[r²SCAN+D3(BJ)-ATM] tetragonal ordered LaGa0.5Al3.5 (No. 99): density of states within about 0.4 eV of the Fermi level = 0.440 states/eV per atom
[optB88-vdW] hexagonal AuAgBa2Sb2 (No. 187): density of states within about 0.4 eV of the Fermi level = 0.113 states/eV per atom
[LDA] trigonal Ag3Y3Si2Ge (No. 157): density of states within about 0.4 eV of the Fermi level = 0.204 states/eV per atom
[r²SCAN+D3(BJ)] HfZr2Se2Te4 (P1), I substituting for Te (site 1 of 4), 1 in 16: density of states within about 0.4 eV of the Fermi level = 0.271 states/eV per atom
[GFN1-xTB (tight binding)] orthorhombic MoW2NbS8 (No. 44), V_S[0] (site 2 of 4), 24-atom cell: density of states within about 0.4 eV of the Fermi level = 0.245 states/eV per atom
[LDA] monoclinic ZrSi2 (zirconium disilicide) (No. 15), W_Zr, 1 in 10: density of states within about 0.4 eV of the Fermi level = 0.345 states/eV per atom
[r2SCAN] trigonal AlHf3CN (No. 164), B_C, 1 in 8 (remark: doubtful: the average over energy may be far from the value at the Fermi level itself, and can even change the other way): density of states within about 0.4 eV of the Fermi level = 0.335 states/eV per atom
[HSE06] tetragonal Sc5CSe4 (No. 87), S_Se, 1 in 12: density of states within about 0.4 eV of the Fermi level = 0.375 states/eV per atom
[PBEsol] cubic BiNb3 (No. 223): density of states within about 0.4 eV of the Fermi level = 0.659 states/eV per atom
[r²SCAN+rVV10] rhombohedral NiLi2O6I (No. 146): density of states within about 0.4 eV of the Fermi level = 0.399 states/eV per atom, spin polarisation near the Fermi level = -9.43 %, largest spin moment on one atom = 1.942 μB
[MS0] Pd3Ag2Sb (P2/m): density of states within about 0.4 eV of the Fermi level = 0.374 states/eV per atom
[HSE06] rhombohedral Ni3IrSc2 (No. 166): density of states within about 0.4 eV of the Fermi level = 0.591 states/eV per atom, shear modulus (Hill average) = 59.87 GPa, Young's modulus (Hill average) = 160.9 GPa, elastic constant C11 = 265.0 GPa, elastic constant C12 = 138.6 GPa, elastic constant C13 = 118.5 GPa
[r2SCAN] trigonal Sn2Sc6O (No. 164), H_i[0], 27-atom cell: density of states within about 0.4 eV of the Fermi level = 1.018 states/eV per atom
[BEEF-vdW] orthorhombic Ni6PtCo2Fe3 (No. 25), Fe_Pt[0], 48-atom cell: density of states within about 0.4 eV of the Fermi level = 0.803 states/eV per atom, spin polarisation near the Fermi level = -57.82 %, net spin moment of the cell = 65.74 μB, largest spin moment on one atom = 2.873 μB
[HSE06] monoclinic Ga4YLaCa2Si2Ge2 (No. 12): density of states within about 0.4 eV of the Fermi level = 0.301 states/eV per atom, energy of mixing from Ca2LaYGa4Si4 and Ca2LaYGa4Ge4 in the C2/m structure = 3.573 meV/atom
[OFR2] LaCoIn5 (P4/mmm), Zr substituting for La, 1 in 4: density of states within about 0.4 eV of the Fermi level = 0.467 states/eV per atom
[PBEsol] L12 InPt3, Y_In, 25% Y: density of states within about 0.4 eV of the Fermi level = 0.648 states/eV per atom
[v2-sregTM] monoclinic Ag2Pd5 (No. 15), Pb_Ag, 12.5% Pb: density of states within about 0.4 eV of the Fermi level = 1.205 states/eV per atom
[r2SCAN] orthorhombic MoVC (No. 29), P_C, 1 in 8: density of states within about 0.4 eV of the Fermi level = 0.587 states/eV per atom
[r2SCAN] monoclinic Zr8C3N2 (No. 12), C_i[0], 26-atom cell: density of states within about 0.4 eV of the Fermi level = 0.326 states/eV per atom
[LDA] rhombohedral RhIr3Y2 (No. 166): density of states within about 0.4 eV of the Fermi level = 0.748 states/eV per atom
[r2SCAN] Sc3Zr3FeBi2 (P-62m), W substituting for Zr, 11.1% W (remark: doubtful: the cells may differ in a second way, such as a distortion that only some of them made, so their differences needn't come from the stated change): density of states within about 0.4 eV of the Fermi level = 0.909 states/eV per atom
[r2SCAN] orthorhombic Ni10LaSr (No. 47), Co_Ni (site 3 of 5), 1 in 20 (remark: doubtful: the cell isn't fully relaxed): density of states within about 0.4 eV of the Fermi level = 0.915 states/eV per atom, spin polarisation near the Fermi level = -61.34 %, net spin moment of the cell = 9.877 μB, largest spin moment on one atom = 1.952 μB
[r2SCAN] tetragonal AgRu4MoNb2 (No. 123), Mo_Nb[0] (8-fold site), 32-atom cell: density of states within about 0.4 eV of the Fermi level = 0.691 states/eV per atom
[PBEsol] Cr2B (Fddd): density of states within about 0.4 eV of the Fermi level = 0.808 states/eV per atom
[mBEEF] rhombohedral Sc8C3NS3 (No. 166) (remark: doubtful: the average over energy may be far from the value at the Fermi level itself, and can even change the other way): density of states within about 0.4 eV of the Fermi level = 0.273 states/eV per atom
[r2SCAN] tetragonal Fe4Nb5Si4 (No. 87), Fe_Nb[0] (12-fold site), 26-atom cell: density of states within about 0.4 eV of the Fermi level = 0.581 states/eV per atom, spin polarisation near the Fermi level = -8.43 %, net spin moment of the cell = 21.87 μB, largest spin moment on one atom = 2.596 μB
[r2SCAN] tetragonal Ir5Mg2B2As (No. 127): density of states within about 0.4 eV of the Fermi level = 0.249 states/eV per atom
[r2SCAN] rhombohedral Cu3Ag7 (No. 166), V_Cu[0] (6-fold site), 40-atom cell: density of states within about 0.4 eV of the Fermi level = 0.269 states/eV per atom
[AM05] tetragonal RhIr3La2Si4 (No. 115), Ir_Rh[0], 40-atom cell: density of states within about 0.4 eV of the Fermi level = 0.425 states/eV per atom
[v2-sregTM] A15 IrNb3, Sr_Nb, 1 in 24: density of states within about 0.4 eV of the Fermi level = 0.738 states/eV per atom
[HISS] tetragonal ordered BaMg2Sn1.5Ge0.5 (No. 115): density of states within about 0.4 eV of the Fermi level = 0.221 states/eV per atom